{"formula": "(10-10)-oriented La2IrAg surface", "sg": "R-3m, No. 166", "case": "12.1 Å thick", "xc": "optB88-vdW", "density of states within about 0.2 eV of the Fermi level [states/eV per atom]": 0.761}
{"formula": "(100)-oriented MgRu2Sn2 surface", "sg": "P4/mbm, No. 127", "case": "11.2 Å thick", "xc": "r2SCAN+SOC", "density of states within about 0.2 eV of the Fermi level [states/eV per atom]": 0.608}